DFT results

Q: What does transition-state theory on rev-vdW-DF2//r2SCAN+rVV10 give for the reaction Ru(EtCp)2 → C14H17Ru* + H* (by C-H scission; Ru(EtCp)2 = bis(ethylcyclopentadienyl)ruthenium) at a full inhibitor layer of (dimethylamino)dimethyl(octyl)silane (bound by SiMe2(nOct)(NMe2) → SiC12H28N* + ½ H2; 1.9 per nm²), less one molecule per cell, on bare Ru(0001) surface (in-plane cell area 1.57 nm², pressure of the gas 10 Pa) (remark: not checked against measurements; assumes that the H is carried off; the reference layer relaxed to a lower form; with estimated vibrations)?
A: The log10 of the net turnover frequency in s⁻¹ at 150 °C, neglecting competing reactions is 2.1, the log10 of the net turnover frequency in s⁻¹ at 250 °C, neglecting competing reactions is 1.4 and the log10 of the net turnover frequency in s⁻¹ at 350 °C, neglecting competing reactions is 1.0.

Q: What does transition-state theory on rev-vdW-DF2//r2SCAN+rVV10 give for the reaction MoF6 → MoF5* + F* at a full inhibitor layer of butanal (bound by butanal → C4H7O* + ½ H2; 4.0 per nm²) on bare W(110) (1.48 nm² cell, gas at 10 Pa) (remark: not checked against measurements; from a constrained structure, not a true saddle; the adsorbed precursor is ionized, so this holds only at about one per cell; the product can fall back, so it assumes a further step that takes 1 s; the top may be a constrained point on the way into the layer; with estimated vibrations)?
A: The log10 of the net turnover frequency in s⁻¹ at 250 °C, neglecting competing reactions is -2.8, the log10 of the net turnover frequency in s⁻¹ at 400 °C, neglecting competing reactions is -5.0 and the log10 of the net turnover frequency in s⁻¹ at 550 °C, neglecting competing reactions is -6.4.

Task: estimate the transition-state theory on r2SCAN+rVV10 result for the reaction O-H* + MoCl5 → O-MoCl4* + HCl on aminated monoclinic HfO2(001) with 3.8 × 10¹⁴ cm⁻² bridging NH2 and 3.8 × 10¹⁴ cm⁻² bridging OH (in-plane cell area 1.06 nm², pressure of the gas 10 Pa) (remark: this method missed its lab check on sticking probabilities; the adsorbed molecule has a nearly broken bond; the slab has a lower form; with estimated vibrations).
Answer: log10 of the net turnover frequency in s⁻¹ at 150 °C, neglecting competing reactions 4.2, log10 of the net turnover frequency in s⁻¹ at 250 °C, neglecting competing reactions 4.1, log10 of the net turnover frequency in s⁻¹ at 350 °C, neglecting competing reactions 4.1 and log10 of the net turnover frequency in s⁻¹ at 450 °C, neglecting competing reactions 4.1

Task: estimate the transition-state theory on ωB97M-V//r2SCAN+rVV10 result for the reaction O-H* + InMe3 → O-InMe2* + CH4 (InMe3 = trimethylindium) at a full inhibitor layer of aniline (bound by aniline + OH* → C6H6N* + H2O; 4.5 per nm²) on a-Al2O3 (7.2 OH/nm²) (in-plane cell area 1.11 nm², pressure of the gas 10 Pa) (remark: not checked against measurements; one patch of a glass that a learned potential made; the slab has a lower form; with estimated vibrations).
Answer: log10 of the net turnover frequency in s⁻¹ at 150 °C, neglecting competing reactions -13.3, log10 of the net turnover frequency in s⁻¹ at 250 °C, neglecting competing reactions -11.4 and log10 of the net turnover frequency in s⁻¹ at 350 °C, neglecting competing reactions -10.0